Computed values

| formula | symmetry | method | θD from elastic constants [K] |
|---|---|---|---|
| NiAgAl2 | No. 123 | PBEsol | 389.7 |